DFT results

When electrons in Be2GeSiAs4 (I-4) is calculated with r2SCAN with spin–orbit coupling (remark: The undoped crystal's own electrons and holes change the coefficient by 10 μV/K or more up to 10¹⁸ per cm³ at 900 K, and the second set's often at heavier doping and lower temperature too. Those values hang on the gap, and on giving electrons and holes the same relaxation time. r2SCAN usually makes a gap too narrow. HSE06 gives these bands a gap of 1.15 eV), the peak relaxation-time-normalized power factor at 300 K is 4.2 ×10¹⁰ W/(m K² s), the peak relaxation-time-normalized power factor at 600 K is 20 ×10¹⁰ W/(m K² s) and the peak relaxation-time-normalized power factor at 900 K is 45 ×10¹⁰ W/(m K² s). When orthorhombic HgCdTe$_2$ (Pmn2$_1$) is calculated with r2SCAN with spin–orbit coupling (remark: The undoped crystal's own electrons and holes change the coefficient by 10 μV/K or more up to 10¹⁸ per cm³ at 300 K, up to 10¹⁹ at 600 K and up to 10²⁰ at 900 K, and the second set's often at heavier doping and lower temperature too. Those values, of which some even have their sign reversed, hang on the gap, and on giving electrons and holes the same relaxation time. r2SCAN usually makes a gap too narrow. HSE06 gives these bands a gap of 0.45 eV), the undoped Seebeck coefficient α at 300 K (scattering rate ∝ DOS) is -164 μV K⁻¹, the undoped Seebeck coefficient α at 600 K (scattering rate ∝ DOS) is -81 μV K⁻¹ and the undoped Seebeck coefficient α at 900 K (scattering rate ∝ DOS) is -61 μV K⁻¹. We ran DFT-HSE06 on BaSnV2O8 (P-3) and found that its electronic dielectric constant is 3.38, its n is 1.84, its double refraction is 0.028, its electronic zero-frequency reflectivity R(0) is 0.087 and its electronic part of the polarisability (α$_{el}$) is 19.7 Å³ per formula unit. We ran DFT-r2SCAN on orthorhombic YInTe$_3$ (Ama2) and found that its index of refraction for a-polarized light is 2.852, its index of refraction for b-polarized light is 2.473 and its index of refraction for c-polarized light is 2.939. When electrons in BaBiO2(NO3) (Cm) is calculated with HSE06 with spin–orbit coupling, the Seebeck coefficient S at T = 300 K and doping concentration 1e+18 cm⁻³ is -619 μV K⁻¹, the Seebeck coefficient S at T = 300 K and doping concentration 1e+19 cm⁻³ is -421 μV K⁻¹, the Seebeck coefficient S at T = 300 K and doping concentration 1e+20 cm⁻³ is -228 μV K⁻¹ and the Seebeck coefficient S at T = 300 K and doping concentration 1e+21 cm⁻³ is -73 μV K⁻¹. When electrons in hexagonal TmCuSn (P6$_3$/mmc) is calculated with r2SCAN with spin–orbit coupling (remark: The undoped crystal's own electrons and holes change the coefficient by 10 μV/K or more up to 10²¹ per cm³ at 300 K, up to 10²¹ at 600 K and up to 10²¹ at 900 K, and the second set's often at heavier doping and lower temperature too. Those values hang on the overlap, and on giving electrons and holes the same relaxation time. r2SCAN can close a real gap. In the DFT code and without spin-orbit coupling, HSE06 gives these bands no gap), the Seebeck coefficient S at T = 600 K and doping concentration 1e+18 cm⁻³ is -4 μV K⁻¹, the Seebeck coefficient S at T = 600 K and doping concentration 1e+19 cm⁻³ is -4 μV K⁻¹, the Seebeck coefficient S at T = 600 K and doping concentration 1e+20 cm⁻³ is -4 μV K⁻¹ and the Seebeck coefficient S at T = 600 K and doping concentration 1e+21 cm⁻³ is -4 μV K⁻¹. When Mg2GaTaN4 (Pmn21) (at 600 K) is calculated with DFT-r2SCAN, the phonon frequency below which 50% of the heat is carried for a grain size of 100 nm is 98 1/cm and the phonon frequency below which 90% of the heat is carried for a grain size of 100 nm is 261 1/cm. When rhombohedral Gd$_2$CCl (R-3m) is calculated with DFT-r2SCAN, the formation energy is -1.3 eV/atom.